We ran DFT-r2SCAN on Ba₂PdAuAl₄ (Amm2) and found that its quadrupole coupling size (Au) is 270 MHz and its highest NQR line (Au) is 142 MHz.
We ran DFT-r2SCAN on kesterite Cu₂BeSnSe₄ and found that its hole polaron mass is 0.87 m_e.
We ran r2SCAN + SOC on Mo₂FeB₂ (Immm) and found that its orbital moments (spins along [0 −0.88 1], Fe) is 0.050 μB.
When recoil-free γ-ray resonance absorption by iridium-193 in La₂Mg₄IrPt (Amm2) is calculated with DFT-r2SCAN, the quadrupole splitting (Ir) is 4.73 mm/s, the field gradient Vzz (Ir) is 26.8 ×10²¹ V/m² and the field gradient's asymmetry (Ir) is 0.97.
When BaSrAuGe₃ (Fmmm) is calculated with DFT-r2SCAN, the field gradient Vzz (Au) is 30.3 ×10²¹ V/m², the field gradient's asymmetry (Au) is 0.05, the quadrupole coupling size (Au) is 401 MHz and the highest NQR line (Au) is 200 MHz.
When LaMgIr₄ (F-43m) is calculated with DFT-r2SCAN, the field gradient Vzz (Ir) is -22.0 ×10²¹ V/m², the field gradient's asymmetry (Ir) is 0.00, the quadrupole coupling size (Ir) is 435 MHz and the highest NQR line (Ir) is 218 MHz.
We ran r2SCAN with HSE06 band edges on the Mg vacancy (VMg) in MgNH (P6/m) (6j site at (0.07, 0.43, 0)) and found that its unpaired electrons (charge -1) is 1.
We ran DFT-r2SCAN on Ta₃NbOs₂ (Cmmm) and found that its quadrupole coupling size (Os) is 343 MHz and its highest NQR line (Os) is 172 MHz.
When Fe₂Pd₉Sb (P4/mmm) is calculated with r2SCAN + SOC, the magnetic anisotropy constant is -0.24 MJ/m³ and the magnetic anisotropy energy is -0.14 meV per magnetic atom.
We ran DFT-r2SCAN on YP3O9 (C2221) (at 300 K) and found that its lattice thermal conductivity (a) is 1.6 W/(m K), its lattice thermal conductivity (b) is 2.3 W/(m K) and its lattice thermal conductivity (c) is 1.9 W/(m K).
We ran r2SCAN + SOC on Rb₂NaMoCl₆ (Fm-3m) and found that its orbital moments (spins along c, Cl) is 0.002 μB and its orbital moments (spins along a, Cl) is 0.002 μB.
We ran HSE06 + SOC on p-type carriers in RbAuBr₄ (P2₁/c) and found that its highest power factor over relaxation time (300 K) is 10 ×10¹⁰ W/(m K² s), its highest power factor over relaxation time (600 K) is 14 ×10¹⁰ W/(m K² s) and its highest power factor over relaxation time (900 K) is 14 ×10¹⁰ W/(m K² s).
When EuAg₂Si₂ (I4/mmm) is calculated with DFT-r2SCAN, the lowest plasmon is 13.53 eV and the width of hyperbolic range is 0.00 eV.
We ran DD-RSH-CAM on Br vacancy in K2SeBr6 (P4/mnc) (site 8h at 0.21 0.3 0) and found that its transition level above valence band (+1/0) is 1.69 eV, its transition level below conduction band (+1/0) is 1.52 eV, its transition level above valence band (0/-1) is 2.14 eV and its transition level below conduction band (0/-1) is 1.07 eV.
We ran r2SCAN shifted to the HSE06 gap on BaRh(SO4)2 (P-1) and found that its refractive index at 589 nm (at 19° from a) is 1.73.
When VCo5 (Cmmm) is calculated with r2SCAN + SOC, the magnetic anisotropy constant is 0.20 MJ/m³, the magnetic anisotropy energy is 0.014 meV per magnetic atom, the magnetic anisotropy field is 0.44 T, the magnetic hardness parameter is 0.44 and the bound on the energy product is 241 kJ/m³.